ZrTi2S3H3Br3 (Cm) by LDA → energy of mixing from ZrSHBr and TiSHBr in the R3m structure 12.66 meV/atom